First-principles data

interstitial H near the interface of amorphous HfO2 on amorphous InGa3Zn2O8, 6.0 Å into the amorphous HfO2 from interface 2, bonded to 1 O at charge +1, bonded to 2 Hf at charge -1 / HISS (remark: one site in one model; a metastable level in HSE06; the same calculation in HSE06 missed its lab check) / ε(0/-1) − E_VBM, a-InGa3Zn2O8 2.19 eV
O vacancy with 2 added H atoms near the amorphous Al2O3/amorphous InGa3Zn2O8 interface, 0.7 Å into the amorphous Al2O3 from interface 1 / HISS (remark: one site in one model; a metastable level in HSE06; includes a wider rearrangement of the stack; the same calculation in HSE06 missed its lab check) / ε(+1/0) − E_VBM, a-InGa3Zn2O8 2.03 eV